Calculated properties

With PBEsol, we obtain for CsGaOS [No. 25] a formation energy from the elements of -1.17 eV/atom.

Calculations on Mn$_3$Co$_9$O$_{16}$ [No. 115] with PBE+U yield a formation energy from the elements of -1.52 eV/atom.

Experiment gives Mg3Cd (P63/mmc) a formation enthalpy of -22.6 kJ/mol for Mg3Cd (298 K). Calculations on D019 Mg$_{0.75}$Cd$_{0.25}$ with PBE yield a formation energy from the elements of -0.08 eV/atom.

With PBEsol, we obtain for GeSi3 [C2] (remark: doubtful: it includes the strain energy of another functional's geometry) a formation energy from the elements of 0.13 eV/atom.

With PET-OMat-S (machine-learned potential), we obtain for NbMoS$_4$ [No. 187] (remark: doubtful: it includes the strain energy of another functional's geometry) a formation energy from the elements of -0.92 eV/atom.

With PBEsol, we obtain for Sr$_2$CrHfO$_6$ [No. 225] a formation energy from the elements of -3.00 eV/atom.

With r²SCAN+rVV10, we obtain for Mo$_3$ReTe$_8$ [No. 25] a formation energy from the elements of -0.19 eV/atom.

Calculations on ordered PbS$_{0.75}$Se$_{0.25}$ [No. 74] with SevenNet-0 (machine-learned potential) yield a formation energy from the elements of -0.55 eV/atom.